Computed values

reaction ZrF(OH)3⁺(g) → Zr(OH)3⁺(g) + F(g) by ωB97M-V//ωB97X-D3(BJ) (remark: not checked against measurements) => dissociation energy at 0 K 2.22 eV
the gas-phase dissociation Ru(EtCp)Me(CO)⁺ → Ru(EtCp)(CO) + CH3⁺ by ωB97M-V//ωB97X-D3(BJ) (remark: not checked against measurements) => dissociation energy at 0 K 5.20 eV